V_As with 2 F added near the interface of Al2O3 on As-terminated GaAs(001), 0.7 Å into the GaAs from interface 1, the upper As-terminated (001) face of GaAs against Al2O3 / TASK (remark: one site in one model; includes a wider rearrangement of the stack; the defect moves or rebonds away from this site; the same calculation in HSE06 missed its lab check) / ε(+1/-1) − E_VBM, GaAs: 0.78 eV